{"compound": "α-cristobalite SiO2(101) surface with a single-silanol density of 4.9 nm⁻²", "system": "reaction O-H* + SiMe2(NMe2)2 → O-SiMe(NMe2)2* + CH4 (first ligand exchange), 1.63 nm² cell", "method": "ωB97M-V//r2SCAN+rVV10 with a CCSD(T) cluster correction", "remark": "not checked against measurements", "adsorption energy before reaction (negative if bound) [eV]": -0.96, "reaction energy (from the separated reactants to the separated products) [eV]": -2.02, "reaction energy (from the separated reactants to the adsorbed products, before desorption) [eV]": -2.22, "desorption energy of the gaseous product [eV]": 0.19}
{"compound": "otherwise H-covered Si(001)-2×1", "system": "reaction PH3(g) → PH2* + H* (dissociative adsorption) at the two atoms of one dimer (bare Si and bare Si), 2.36 nm² cell", "method": "RPBE//r2SCAN+rVV10", "remark": "not checked against measurements", "adsorption energy before reaction (negative if bound) [eV]": -0.58, "reaction energy (from the separated reactants to the product) [eV]": -1.91}